Simulation summary

According to PET-OMat-S (machine-learned potential), CoNi3Al2 (Cm) has a mean atomic volume of 11.7 Å^3/atom.